Calculated properties

When an isolated system of one neutral cadmium atom and one neutral antimony atom (zero of energy at infinitely separated atoms, lowest electronic state obtained) is calculated with scalar-relativistic r2SCAN (remark: not checked against measurements), the interaction energy ΔE_int at 0.8 Å is 689.2 eV, the interaction energy ΔE_int at 0.9 Å is 438.9 eV, the interaction energy ΔE_int at 1 Å is 283.1 eV, the interaction energy ΔE_int at 1.1 Å is 182.0 eV, the interaction energy ΔE_int at 1.2 Å is 117.1 eV and the interaction energy ΔE_int at 1.3 Å is 75.73 eV.

We ran scalar-relativistic PBE0 on an isolated pair of neutral Ar and V atoms (lowest electronic state found, relative to the separate atoms) (remark: not checked against measurements) and found that its interaction energy ΔE_int at 0.5 Å is 869.2 eV, its interaction energy ΔE_int at 0.6 Å is 517.6 eV, its interaction energy ΔE_int at 0.7 Å is 315.0 eV, its interaction energy ΔE_int at 0.8 Å is 189.5 eV, its interaction energy ΔE_int at 0.9 Å is 118.0 eV and its interaction energy ΔE_int at 1 Å is 78.54 eV.

When an isolated system of one neutral aluminum atom and one neutral niobium atom (zero of energy at infinitely separated atoms, lowest electronic state obtained) is calculated with scalar-relativistic MP2 (remark: not checked against measurements; less sure, as one determinant describes the pair poorly), the interaction energy ΔE_int at 0.6 Å is 590.8 eV, the interaction energy ΔE_int at 0.7 Å is 357.9 eV, the interaction energy ΔE_int at 1.5 Å is 12.06 eV and the interaction energy ΔE_int at 1.8 Å is 2.341 eV.

We ran scalar-relativistic MP2 on an isolated system of one neutral magnesium atom and one neutral krypton atom (zero of energy at infinitely separated atoms, lowest electronic state obtained) (remark: not checked against measurements) and found that its interaction energy ΔE_int at 0.2 Å is 8262.7 eV, its interaction energy ΔE_int at 0.25 Å is 5182.0 eV, its interaction energy ΔE_int at 0.3 Å is 3389.5 eV, its interaction energy ΔE_int at 0.35 Å is 2306.6 eV, its interaction energy ΔE_int at 0.4 Å is 1634.0 eV and its interaction energy ΔE_int at 0.45 Å is 1201.0 eV.

When an isolated system of one neutral calcium atom and one neutral zirconium atom (zero of energy at infinitely separated atoms, lowest electronic state obtained) is calculated with scalar-relativistic LDA (remark: not checked against measurements), the interaction energy ΔE_int at 1.2 Å is 54.12 eV, the interaction energy ΔE_int at 1.3 Å is 35.51 eV, the interaction energy ΔE_int at 1.4 Å is 23.10 eV, the interaction energy ΔE_int at 1.5 Å is 14.75 eV, the interaction energy ΔE_int at 1.6 Å is 9.152 eV and the interaction energy ΔE_int at 1.8 Å is 2.922 eV.

We ran scalar-relativistic r2SCAN on an isolated system of one neutral beryllium atom and one neutral rhenium atom (zero of energy at infinitely separated atoms, lowest electronic state obtained) (remark: not checked against measurements; lacks spin-orbit coupling, which matters here) and found that its interaction energy ΔE_int at 0.7 Å is 159.0 eV, its interaction energy ΔE_int at 0.8 Å is 95.67 eV, its interaction energy ΔE_int at 0.9 Å is 58.27 eV, its interaction energy ΔE_int at 1 Å is 36.24 eV, its interaction energy ΔE_int at 1.1 Å is 22.61 eV and its interaction energy ΔE_int at 1.2 Å is 14.10 eV.

We ran scalar-relativistic ωB97M-V on an isolated pair of neutral Al and I atoms (lowest electronic state found, relative to the separate atoms) (remark: not checked against measurements) and found that its interaction energy ΔE_int at 1.2 Å is 57.51 eV, its interaction energy ΔE_int at 1.3 Å is 39.80 eV, its interaction energy ΔE_int at 1.4 Å is 27.04 eV, its interaction energy ΔE_int at 1.5 Å is 17.73 eV, its interaction energy ΔE_int at 1.6 Å is 10.95 eV and its interaction energy ΔE_int at 1.8 Å is 2.650 eV.

We ran scalar-relativistic MP2 on an isolated system of one neutral zirconium atom and one neutral thallium atom (zero of energy at infinitely separated atoms, lowest electronic state obtained) (remark: not checked against measurements; lacks spin-orbit coupling, which matters here) and found that its interaction energy ΔE_int at 1.1 Å is 181.0 eV, its interaction energy ΔE_int at 1.2 Å is 119.9 eV, its interaction energy ΔE_int at 1.3 Å is 80.66 eV, its interaction energy ΔE_int at 1.4 Å is 54.76 eV, its interaction energy ΔE_int at 1.5 Å is 37.40 eV and its interaction energy ΔE_int at 1.6 Å is 25.50 eV.

When an isolated pair of neutral Co and Ag atoms (lowest electronic state found, relative to the separate atoms) is calculated with scalar-relativistic CCSD(T) (remark: not checked against measurements; less sure, as one determinant describes the pair poorly), the interaction energy ΔE_int at 1.1 Å is 85.41 eV and the interaction energy ΔE_int at 1.3 Å is 35.31 eV.

When an isolated system of one neutral sulfur atom and one neutral niobium atom (zero of energy at infinitely separated atoms, lowest electronic state obtained) is calculated with scalar-relativistic r2SCAN (remark: not checked against measurements), the interaction energy ΔE_int at 1.1 Å is 71.45 eV, the interaction energy ΔE_int at 1.2 Å is 45.32 eV, the interaction energy ΔE_int at 1.3 Å is 27.85 eV, the interaction energy ΔE_int at 1.4 Å is 15.98 eV, the interaction energy ΔE_int at 1.5 Å is 8.002 eV and the interaction energy ΔE_int at 1.6 Å is 2.655 eV.

When an isolated pair of neutral H and Kr atoms (lowest electronic state found, relative to the separate atoms) is calculated with scalar-relativistic PBE0 (remark: not checked against measurements), the interaction energy ΔE_int at 0.6 Å is 58.07 eV, the interaction energy ΔE_int at 0.7 Å is 35.53 eV, the interaction energy ΔE_int at 0.8 Å is 22.20 eV, the interaction energy ΔE_int at 0.9 Å is 14.32 eV, the interaction energy ΔE_int at 1 Å is 9.633 eV and the interaction energy ΔE_int at 1.1 Å is 6.724 eV.

We ran scalar-relativistic Hartree-Fock on an isolated system of one neutral xenon atom and one neutral osmium atom (zero of energy at infinitely separated atoms, lowest electronic state obtained) (remark: not checked against measurements; lacks spin-orbit coupling, which matters here) and found that its interaction energy ΔE_int at 1.2 Å is 147.1 eV, its interaction energy ΔE_int at 1.3 Å is 98.56 eV, its interaction energy ΔE_int at 1.4 Å is 66.11 eV, its interaction energy ΔE_int at 1.5 Å is 44.95 eV, its interaction energy ΔE_int at 1.6 Å is 30.97 eV and its interaction energy ΔE_int at 1.8 Å is 15.01 eV.